Calculated properties

Compound & System & Functional & Remark & Forward activation barrier from the adsorbed reactant [eV] \\
\hline
dissociation of Al(acac)* into Al* and acac* on Mo(321) & acac: acetylacetonate & r²SCAN+rVV10//rev-vdW-DF2 & the same calculation in rev-vdW-DF2 missed its lab check; the saddle has no imaginary mode on a rigid slab; DFT didn't follow the whole path & 0.92 \\
*CCH$_2$CH$_2$CCCHCHC → *CCHCH$_2$CCCHCHC + *H over Ru(0001) & - & optB88-vdW//rev-vdW-DF2 & the same calculation in rev-vdW-DF2 missed its lab check & 0.58 \\
*SiHF$_2$ → *SiF$_2$ + *H over Rh(211) & - & optB88-vdW//rev-vdW-DF2 & the same calculation in rev-vdW-DF2 missed its lab check; the saddle is mainly another motion than the bond's breaking & 0.03 \\
reaction Si2* → 2 Si* on Si-terminated tetragonal MoSi2(112) & - & RPBE//rev-vdW-DF2 & the surface itself rearranges; the saddle has no imaginary mode on a rigid slab & 0.21 \\
the reaction Co(NO)* → Co* + NO* on Si-terminated CoSi2(111) & - & RPBE//rev-vdW-DF2 & an earlier saddle may be higher & 1.83 \\
Mo(NH$_2$)(CO)$_4$* → Mo(NH)(CO)$_4$* + H* on the Mo/N-terminated β-Mo$_2$N(001) surface & - & rev-vdW-DF2 & this method missed its lab check; only an estimate, as no saddle converged & 1.18 \\
reaction HfCp(NH)* → HfCpN* + H* on Hf/N-terminated HfN(100) & - & optB88-vdW//rev-vdW-DF2 & the same calculation in rev-vdW-DF2 missed its lab check; the program warned about an electronic state; the barrier may be too low, as DFT didn't follow the whole path & 1.04 \\
decomposition of adsorbed cyclo[C(CH$_3$)CH$_2$CH$_2$CH$_2$CH$_2$] to adsorbed cyclo[C(CH$_3$)CH$_2$CH$_2$CH$_2$CH] and adsorbed H on Si-terminated PtSi(011) (cell axes b < a < c) & - & optB88-vdW//rev-vdW-DF2 & the same calculation in rev-vdW-DF2 missed its lab check & 1.22 \\